C (space group Fd-3m), substitutional copper atom, charge -2, spin 1/2, about Cs symmetry, nucleus: C with 3 C at 1.49 to 1.50 Å and 1 Cu at 1.79 Å, 1.79 Å from the atom with the most spin by DFT-HSE06 → isotropic ¹³C hyperfine coupling a 92.1 MHz, axial ¹³C hyperfine coupling b (A∥ = a + 2b) 34.2 MHz, net spin on the atom (in its Voronoi cell) 0.277 electrons, net s spin on the atom (in its PAW sphere) 0.018 electrons, net p spin on the atom (in its PAW sphere) 0.181 electrons
4H-SiC (space group P63mc), vacancy of Si next to interstitial F, 4H polytype, charge -2, spin 1/2, on the quasi-cubic site of Si, about Cs symmetry, nucleus: C with 3 Si at 1.77 Å, 3.55 Å from the atom with the most spin, mean of 2 alike by DFT-HSE06 → isotropic ¹³C hyperfine coupling a 9.01 MHz, axial ¹³C hyperfine coupling b (A∥ = a + 2b) 5.24 MHz, net spin on the atom (in its Voronoi cell) 0.052 electrons, net s spin on the atom (in its PAW sphere) 0.002 electrons, net p spin on the atom (in its PAW sphere) 0.028 electrons
low quartz (SiO2), arsenic on the silicon site complexed with carbon on the silicon site, charge 0, spin 1/2, about C1 symmetry, nucleus: C with 4 O at 1.38 to 1.40 Å, part of the defect, 2.95 Å from the atom with the most spin by PBEsol on HSE06 geometries (remark: this charge is never the stable one) → isotropic ¹³C hyperfine coupling a -9.04 MHz, axial ¹³C hyperfine coupling b (A∥ = a + 2b) 1.78 MHz, net spin on the atom (in its Voronoi cell) 0.001 electrons
diamond cubic Si (space group Fd-3m), Ge on Si's site next to interstitial C, charge -1, spin 1/2, about Cs symmetry, nucleus: C with 3 Si at 1.76 to 1.80 Å, part of the defect, 1.76 Å from the atom with the most spin by r2SCAN on HSE06 geometries (remark: rough, as it's sensitive to the k-mesh; in a test radical the isotropic part was over 25% off the all-electron value) → isotropic ¹³C hyperfine coupling a 11.0 MHz, axial ¹³C hyperfine coupling b (A∥ = a + 2b) 1.75 MHz